Computed values

[PBEsol] CaSc2O4 (calcium scandate) [Cmcm], Na substitutional on Ca (Na_Ca), 1-in-6 replacement: computed maximum bandgap in the neighbourhood of the Fermi energy = 2.873 eV, computed occupied-unoccupied gap = 0.000 eV
[HSEsol] Rh2YAs2 [P4/nmm]: average DOS within approximately ±0.4 eV of the Fermi level = 0.415 states/eV per atom
[HSE06] MoW2Se2Te4 [P3m1], neutral Te antisite on the Se site (Te_Se) (site 1 of 2), 36-atom cell, chemical potentials of the pure elements (remark: doubtful: it includes the strain energy of another functional's geometry): defect formation energy = 0.6 eV
[LDA] PtK2 [Fm-3m], Sr substitutional on K (Sr_K), 1-in-16 replacement (remark: doubtful: it includes the strain energy of another functional's geometry): substitution energy E_sub = -1.1 eV
[r2SCAN] Mg5CaSe6 [C2/m]: effective mass of electrons = 0.36 m_e
[r2SCAN] Al9MoNbTa [Cm], neutral vacant Al site (Va_Al) (next to 8 Al, 1 Mo and 3 Nb), 36-atom cell, chemical potentials of the pure elements: defect formation energy = 2.0 eV
[r2SCAN] Mg3HfMn2N6 [C2/m] (remark: not the ground state): net spin moment = 0.5 μB per atom
[HSE06] Al10As3P5Sb2 [Pm]: average DOS within approximately ±0.4 eV of the Fermi level = 0.195 states/eV per atom